{"compound": "Pd6Au5As", "space_group": "P4mm", "method": "r²SCAN", "total magnetic moment per atom [μB/atom]": 0.0}
{"compound": "Ca₃MgS₄", "space_group": "P4/mmm, No. 123", "method": "r²SCAN+rVV10", "total magnetic moment per atom [μB/atom]": 0.0}
{"compound": "La₃Mo₁₄O₃₀", "space_group": "P-1, No. 2", "method": "r²SCAN", "remark": "the magnetic order is undecided", "total magnetic moment per atom [μB/atom]": 0.0}
{"compound": "CdPd₂Pt", "space_group": "Cmmm, No. 65", "method": "r²SCAN", "total magnetic moment per atom [μB/atom]": 0.0}
{"compound": "C₅H₉ON", "space_group": "P2₁/c, No. 14", "method": "r²SCAN+rVV10", "total magnetic moment per atom [μB/atom]": 0.0}
{"compound": "FHfN", "space_group": "P2₁/c, No. 14", "method": "HSE06", "total magnetic moment per atom [μB/atom]": 0.0}
{"compound": "AgLaLiTe₄", "space_group": "P4/nmm, No. 129", "method": "r²SCAN+rVV10", "total magnetic moment per atom [μB/atom]": 0.0}
{"compound": "GeLuTi", "space_group": "P4/nmm, No. 129", "method": "r²SCAN", "total magnetic moment per atom [μB/atom]": 0.2}
{"compound": "Rh₄Si₁₀Tm₅", "space_group": "P4/mbm, No. 127", "method": "r²SCAN", "remark": "4f moments left out", "total magnetic moment per atom [μB/atom]": 0.0}
{"compound": "AgSi₂Th₂Zn", "space_group": "Pmm2, No. 25", "method": "r²SCAN+rVV10", "total magnetic moment per atom [μB/atom]": 0.0}
{"compound": "Al₂O₇Sb₂Sr", "space_group": "R32, No. 155", "method": "r²SCAN+rVV10", "total magnetic moment per atom [μB/atom]": 0.0}
{"compound": "IrOSc₃", "space_group": "Cmcm, No. 63", "method": "r²SCAN+rVV10", "total magnetic moment per atom [μB/atom]": 0.0}
{"compound": "Ni₈Zn", "space_group": "I4/mmm, No. 139", "method": "r²SCAN", "total magnetic moment per atom [μB/atom]": 0.5}
{"compound": "FeRh₂Te₄", "space_group": "C2/m, No. 12", "method": "r²SCAN+rVV10", "total magnetic moment per atom [μB/atom]": 0.0}
{"compound": "AgIn₃Sc₄", "space_group": "Im-3m, No. 229", "method": "r²SCAN", "remark": "the magnetic order is undecided", "total magnetic moment per atom [μB/atom]": 0.0}
{"compound": "Ti3Nb13", "space_group": "Amm2", "method": "r²SCAN", "total magnetic moment per atom [μB/atom]": 0.0}
{"compound": "CuNiO₄Pd", "space_group": "P4₁22, No. 91", "method": "r²SCAN", "total magnetic moment per atom [μB/atom]": 0.1}
{"compound": "Cd₂HgO₃", "space_group": "Immm, No. 71", "method": "r²SCAN", "total magnetic moment per atom [μB/atom]": 0.0}
{"compound": "GdO₂Y", "space_group": "P6₃/mmc, No. 194", "method": "r²SCAN", "total magnetic moment per atom [μB/atom]": 0.0}
{"compound": "CaPd₂Zr", "space_group": "P4/mmm, No. 123", "method": "r²SCAN", "total magnetic moment per atom [μB/atom]": 0.0}
{"compound": "CdLi₂MgP₂", "space_group": "P-4m2, No. 115", "method": "r²SCAN+rVV10", "total magnetic moment per atom [μB/atom]": 0.0}
{"compound": "Y2Cu3", "space_group": "Cmcm", "method": "r²SCAN", "total magnetic moment per atom [μB/atom]": 0.0}
{"compound": "HfTeSe", "space_group": "P3m1", "method": "optB86b-vdW", "total magnetic moment per atom [μB/atom]": 0.0}
{"compound": "In₃₁OsP₃₂", "space_group": "P-43m, No. 215", "method": "r²SCANh", "total magnetic moment per atom [μB/atom]": 0.0}
{"compound": "PrNi4B", "space_group": "P6/mmm", "method": "r²SCAN", "remark": "4f moments left out", "total magnetic moment per atom [μB/atom]": 0.0, "measured": "saturation moment per atom = 0.3 μB"}
{"compound": "Cd₈TcTe₁₂Zn₃", "space_group": "P1, No. 1", "method": "r²SCAN+rVV10", "total magnetic moment per atom [μB/atom]": 0.0}
{"compound": "Ba₁₁LuO₁₆Sr₄", "space_group": "I4/mmm, No. 139", "method": "r²SCAN0", "total magnetic moment per atom [μB/atom]": 0.0}
{"compound": "BaMgSi", "space_group": "P4/nmm, No. 129", "method": "r²SCAN", "total magnetic moment per atom [μB/atom]": 0.0}
{"compound": "Hf2ReOs", "space_group": "Fm-3m", "method": "r²SCAN", "total magnetic moment per atom [μB/atom]": 0.0}
{"compound": "Co₂Ga₅Ti₂Zr₂", "space_group": "P2/m, No. 10", "method": "r²SCAN", "total magnetic moment per atom [μB/atom]": 0.0}
{"compound": "As₃Se₆Te", "space_group": "P2₁/m, No. 11", "method": "r²SCAN+rVV10", "total magnetic moment per atom [μB/atom]": 0.0}
{"compound": "Ba3HfSn12O16", "space_group": "Pm", "method": "r²SCAN", "total magnetic moment per atom [μB/atom]": 0.0}